Relaxed structures from a DFT study of MoO2Cl2 adsorbed on bare Au(111)

They can include metastable forms and reference structures, such as a clean host or a free molecule. Learned potentials proposed many of the starting structures, and made any amorphous part.

A slab (Au64Cl2MoO2), relaxed in r2SCAN+rVV10 with the first 32 atoms held:
69
Lattice="11.5975 0 0 -5.7987 10.0437 0 0 0 28" pbc="T T F"
Au 0 1.674 5
Au 2.899 1.674 5
Au 5.799 1.674 5
Au 8.698 1.674 5
Au -1.45 4.185 5
Au 1.45 4.185 5
Au 4.349 4.185 5
Au 7.248 4.185 5
Au -2.899 6.696 5
Au 0 6.696 5
Au 2.899 6.696 5
Au 5.799 6.696 5
Au -4.349 9.207 5
Au -1.45 9.207 5
Au 1.45 9.207 5
Au 4.349 9.207 5
Au 1.45 0.837 7.367
Au 4.349 0.837 7.367
Au 7.248 0.837 7.367
Au 10.148 0.837 7.367
Au 0 3.348 7.367
Au 2.899 3.348 7.367
Au 5.799 3.348 7.367
Au 8.698 3.348 7.367
Au -1.45 5.859 7.367
Au 1.45 5.859 7.367
Au 4.349 5.859 7.367
Au 7.248 5.859 7.367
Au -2.899 8.37 7.367
Au 0 8.37 7.367
Au 2.899 8.37 7.367
Au 5.799 8.37 7.367
Au 2.841 0.032 9.715
Au 5.741 0.034 9.717
Au 8.642 0.034 9.717
Au 11.542 0.031 9.715
Au 1.392 2.543 9.723
Au 4.293 2.54 9.716
Au 7.191 2.543 9.719
Au 10.09 2.541 9.716
Au -0.057 5.051 9.724
Au 2.841 5.052 9.724
Au 5.743 5.054 9.715
Au 8.639 5.054 9.715
Au -1.509 7.566 9.716
Au 1.392 7.567 9.717
Au 4.295 7.565 9.716
Au 7.192 7.566 9.715
Au -0.089 1.711 12.099
Au 2.822 1.712 12.101
Au 5.717 1.72 12.108
Au 8.612 1.72 12.107
Au -1.547 4.227 12.096
Au 1.365 4.22 12.097
Au 4.278 4.227 12.096
Au 7.164 4.231 12.108
Au -2.987 6.742 12.101
Au 2.817 6.749 12.088
Au 5.72 6.742 12.1
Au -0.087 6.75 12.087
Au -4.432 9.252 12.106
Au -1.536 9.258 12.102
Au 1.366 9.263 12.102
Au 4.268 9.255 12.102
O 1.352 4.26 14.727
Cl 3.361 6.734 15.306
Cl -0.399 6.93 15.292
Mo 1.418 5.652 15.688
O 1.385 5.159 17.286

A slab (Au64Cl2MoO2), relaxed in r2SCAN+rVV10 with the first 32 atoms held:
69
Lattice="11.5975 0 0 -5.7987 10.0437 0 0 0 28" pbc="T T F"
Au 0 1.674 5
Au 2.899 1.674 5
Au 5.799 1.674 5
Au 8.698 1.674 5
Au -1.45 4.185 5
Au 1.45 4.185 5
Au 4.349 4.185 5
Au 7.248 4.185 5
Au -2.899 6.696 5
Au 0 6.696 5
Au 2.899 6.696 5
Au 5.799 6.696 5
Au -4.349 9.207 5
Au -1.45 9.207 5
Au 1.45 9.207 5
Au 4.349 9.207 5
Au 1.45 0.837 7.367
Au 4.349 0.837 7.367
Au 7.248 0.837 7.367
Au 10.148 0.837 7.367
Au 0 3.348 7.367
Au 2.899 3.348 7.367
Au 5.799 3.348 7.367
Au 8.698 3.348 7.367
Au -1.45 5.859 7.367
Au 1.45 5.859 7.367
Au 4.349 5.859 7.367
Au 7.248 5.859 7.367
Au -2.899 8.37 7.367
Au 0 8.37 7.367
Au 2.899 8.37 7.367
Au 5.799 8.37 7.367
Au 2.844 0.031 9.723
Au 5.742 0.032 9.723
Au 8.641 0.034 9.714
Au 11.538 0.033 9.716
Au 1.39 2.545 9.716
Au 4.293 2.545 9.717
Au 7.194 2.544 9.715
Au 10.089 2.544 9.716
Au -0.059 5.053 9.714
Au 2.842 5.055 9.718
Au 5.744 5.053 9.715
Au 8.642 5.051 9.715
Au -1.506 7.566 9.722
Au 1.394 7.565 9.718
Au 4.291 7.565 9.718
Au 7.19 7.563 9.717
Au -0.091 1.726 12.102
Au 2.811 1.727 12.087
Au 5.724 1.728 12.097
Au 8.615 1.721 12.106
Au -1.533 4.231 12.106
Au 1.364 4.236 12.103
Au 4.267 4.237 12.101
Au 7.165 4.232 12.106
Au -2.985 6.731 12.097
Au -0.077 6.735 12.101
Au 2.817 6.742 12.108
Au 5.711 6.739 12.101
Au -1.525 9.249 12.098
Au -4.441 9.254 12.088
Au 1.376 9.252 12.101
Au 4.261 9.254 12.103
O -1.561 9.268 14.74
Cl 2.95 2.148 15.298
Cl -4.738 8.93 15.301
Mo -2.774 9.971 15.689
O -2.354 9.729 17.291

A slab (Au64Cl2MoO2), relaxed in r2SCAN+rVV10 with the first 32 atoms held:
69
Lattice="11.5975 0 0 -5.7987 10.0437 0 0 0 28" pbc="T T F"
Au 0 1.674 5
Au 2.899 1.674 5
Au 5.799 1.674 5
Au 8.698 1.674 5
Au -1.45 4.185 5
Au 1.45 4.185 5
Au 4.349 4.185 5
Au 7.248 4.185 5
Au -2.899 6.696 5
Au 0 6.696 5
Au 2.899 6.696 5
Au 5.799 6.696 5
Au -4.349 9.207 5
Au -1.45 9.207 5
Au 1.45 9.207 5
Au 4.349 9.207 5
Au 1.45 0.837 7.367
Au 4.349 0.837 7.367
Au 7.248 0.837 7.367
Au 10.148 0.837 7.367
Au 0 3.348 7.367
Au 2.899 3.348 7.367
Au 5.799 3.348 7.367
Au 8.698 3.348 7.367
Au -1.45 5.859 7.367
Au 1.45 5.859 7.367
Au 4.349 5.859 7.367
Au 7.248 5.859 7.367
Au -2.899 8.37 7.367
Au 0 8.37 7.367
Au 2.899 8.37 7.367
Au 5.799 8.37 7.367
Au 2.841 0.034 9.716
Au 5.744 0.035 9.717
Au 8.644 0.032 9.716
Au 11.539 0.034 9.717
Au 1.392 2.543 9.715
Au 4.293 2.544 9.718
Au 7.193 2.543 9.718
Au 10.092 2.541 9.716
Au -0.055 5.056 9.723
Au 2.844 5.054 9.719
Au 5.741 5.055 9.719
Au 8.641 5.052 9.715
Au -1.503 7.565 9.722
Au 1.394 7.565 9.724
Au 4.294 7.566 9.716
Au 7.191 7.566 9.714
Au -0.081 1.719 12.108
Au 2.815 1.725 12.104
Au 5.717 1.725 12.107
Au 8.616 1.72 12.106
Au -1.532 4.219 12.093
Au 1.375 4.225 12.102
Au 4.268 4.232 12.108
Au 7.161 4.228 12.1
Au -2.986 6.745 12.09
Au -0.075 6.743 12.097
Au 2.829 6.742 12.101
Au 5.719 6.742 12.108
Au -4.439 9.256 12.099
Au -1.53 9.269 12.089
Au 1.375 9.262 12.101
Au 4.267 9.253 12.107
O -0.109 6.739 14.721
Cl -2.883 5.179 15.348
Cl -2.431 8.925 15.3
Mo -1.485 6.915 15.692
O -0.975 6.88 17.285

A slab (Au64Cl2MoO2), relaxed in r2SCAN+rVV10 with the first 32 atoms held:
69
Lattice="11.5975 0 0 -5.7987 10.0437 0 0 0 28" pbc="T T F"
Au 0 1.674 5
Au 2.899 1.674 5
Au 5.799 1.674 5
Au 8.698 1.674 5
Au -1.45 4.185 5
Au 1.45 4.185 5
Au 4.349 4.185 5
Au 7.248 4.185 5
Au -2.899 6.696 5
Au 0 6.696 5
Au 2.899 6.696 5
Au 5.799 6.696 5
Au -4.349 9.207 5
Au -1.45 9.207 5
Au 1.45 9.207 5
Au 4.349 9.207 5
Au 1.45 0.837 7.367
Au 4.349 0.837 7.367
Au 7.248 0.837 7.367
Au 10.148 0.837 7.367
Au 0 3.348 7.367
Au 2.899 3.348 7.367
Au 5.799 3.348 7.367
Au 8.698 3.348 7.367
Au -1.45 5.859 7.367
Au 1.45 5.859 7.367
Au 4.349 5.859 7.367
Au 7.248 5.859 7.367
Au -2.899 8.37 7.367
Au 0 8.37 7.367
Au 2.899 8.37 7.367
Au 5.799 8.37 7.367
Au 2.854 0.048 9.747
Au 5.739 0.031 9.73
Au 8.639 0.037 9.723
Au 11.549 0.031 9.707
Au 1.418 2.533 9.732
Au 7.184 2.543 9.722
Au 10.089 2.548 9.704
Au 2.849 5.042 9.707
Au 5.753 5.049 9.715
Au -0.058 5.05 9.7
Au 8.642 5.052 9.716
Au -1.511 7.567 9.716
Au 1.391 7.569 9.722
Au 4.301 7.561 9.713
Au 7.199 7.564 9.711
Au 4.317 2.531 9.753
Au -0.12 1.715 12.085
Au 2.75 1.727 12.098
Au 5.793 1.716 12.145
Au 8.654 1.746 12.096
Au -1.534 4.241 12.108
Au 7.176 4.245 12.115
Au 1.348 4.267 12.078
Au 4.284 4.277 12.074
Au -2.987 6.738 12.107
Au -0.101 6.716 12.103
Au 2.836 6.726 12.096
Au 5.73 6.744 12.115
Au -4.447 9.226 12.095
Au -1.531 9.222 12.114
Au 1.401 9.178 12.072
Au 4.289 9.239 12.087
O 1.36 9.83 14.434
Cl 3.413 2.075 14.48
Mo 5.737 0.725 14.653
Cl -1.438 9.132 15.456
O 6.169 1.905 15.756

A slab (Au64Cl2MoO2), relaxed in rev-vdW-DF2 with the first 32 atoms held:
69
Lattice="11.688 0 0 -5.844 10.1221 0 0 0 28.2184" pbc="T T F"
Au 0 1.687 5.039
Au 2.922 1.687 5.039
Au 5.844 1.687 5.039
Au 8.766 1.687 5.039
Au -1.461 4.218 5.039
Au 1.461 4.218 5.039
Au 4.383 4.218 5.039
Au 7.305 4.218 5.039
Au -2.922 6.748 5.039
Au 0 6.748 5.039
Au 2.922 6.748 5.039
Au 5.844 6.748 5.039
Au -4.383 9.279 5.039
Au -1.461 9.279 5.039
Au 1.461 9.279 5.039
Au 4.383 9.279 5.039
Au 1.461 0.844 7.425
Au 4.383 0.844 7.425
Au 7.304 0.844 7.425
Au 10.227 0.844 7.425
Au 0 3.374 7.425
Au 2.922 3.374 7.425
Au 5.844 3.374 7.425
Au 8.766 3.374 7.425
Au -1.461 5.905 7.425
Au 1.461 5.905 7.425
Au 4.383 5.905 7.425
Au 7.304 5.905 7.425
Au -2.922 8.435 7.425
Au 0 8.435 7.425
Au 2.922 8.435 7.425
Au 5.844 8.435 7.425
Au 2.865 0.032 9.791
Au 5.787 0.034 9.793
Au 8.71 0.034 9.793
Au 11.633 0.032 9.792
Au 1.405 2.563 9.797
Au 4.327 2.561 9.792
Au 7.249 2.563 9.795
Au 10.17 2.561 9.792
Au -0.056 5.091 9.798
Au 2.865 5.091 9.798
Au 5.789 5.093 9.791
Au 8.708 5.093 9.791
Au -1.519 7.624 9.791
Au 1.405 7.626 9.792
Au 4.329 7.624 9.791
Au 7.249 7.625 9.791
Au -0.086 1.727 12.192
Au 2.845 1.727 12.193
Au 5.764 1.733 12.2
Au 8.683 1.733 12.199
Au -1.552 4.261 12.189
Au 1.379 4.256 12.193
Au 4.311 4.26 12.189
Au 7.223 4.264 12.2
Au -3.006 6.794 12.193
Au -0.084 6.801 12.183
Au 2.843 6.8 12.183
Au 5.767 6.794 12.193
Au -4.464 9.324 12.198
Au -1.544 9.328 12.195
Au 1.379 9.332 12.195
Au 4.303 9.327 12.194
O 1.388 4.262 14.94
Cl 3.287 6.83 15.518
Cl -0.47 6.863 15.512
Mo 1.397 5.656 15.916
O 1.388 5.148 17.524

A slab (Au64Cl2MoO2), relaxed in vdW-DF2 with the first 32 atoms held:
69
Lattice="12.3119 0 0 -6.1559 10.6624 0 0 0 29.7248" pbc="T T F"
Au 0 1.777 5.308
Au 3.078 1.777 5.308
Au 6.156 1.777 5.308
Au 9.234 1.777 5.308
Au -1.539 4.443 5.308
Au 1.539 4.443 5.308
Au 4.617 4.443 5.308
Au 7.694 4.443 5.308
Au -3.078 7.109 5.308
Au 0 7.109 5.308
Au 3.078 7.109 5.308
Au 6.156 7.109 5.308
Au -4.617 9.774 5.308
Au -1.539 9.774 5.308
Au 1.539 9.774 5.308
Au 4.617 9.774 5.308
Au 1.539 0.889 7.821
Au 4.617 0.889 7.821
Au 7.694 0.889 7.821
Au 10.773 0.889 7.821
Au 0 3.554 7.821
Au 3.078 3.554 7.821
Au 6.156 3.554 7.821
Au 9.234 3.554 7.821
Au -1.539 6.22 7.821
Au 1.539 6.22 7.821
Au 4.617 6.22 7.821
Au 7.694 6.22 7.821
Au -3.078 8.886 7.821
Au 0 8.886 7.821
Au 3.078 8.886 7.821
Au 6.156 8.886 7.821
Au 3.017 0.032 10.312
Au 6.094 0.037 10.312
Au 9.175 0.037 10.312
Au 12.254 0.032 10.312
Au 1.479 2.692 10.315
Au 4.56 2.694 10.31
Au 7.634 2.7 10.315
Au 10.709 2.696 10.311
Au -0.064 5.361 10.313
Au 3.021 5.36 10.313
Au 6.101 5.364 10.309
Au 9.17 5.365 10.309
Au -1.608 8.034 10.306
Au 1.478 8.037 10.304
Au 4.567 8.034 10.307
Au 7.637 8.032 10.312
Au 1.446 4.478 12.828
Au -0.099 7.172 12.827
Au 2.99 7.171 12.821
Au -0.101 1.819 12.859
Au 2.994 1.818 12.863
Au 6.065 1.827 12.876
Au 9.136 1.829 12.871
Au -1.648 4.492 12.856
Au 4.541 4.488 12.854
Au 7.602 4.496 12.877
Au -3.174 7.16 12.87
Au 6.07 7.159 12.865
Au -4.709 9.823 12.873
Au -1.636 9.829 12.873
Au 1.443 9.836 12.865
Au 4.526 9.828 12.864
O 1.474 4.512 15.761
Cl 3.452 7.063 16.406
Cl -0.344 7.178 16.41
Mo 1.517 5.885 16.798
O 1.5 5.326 18.413
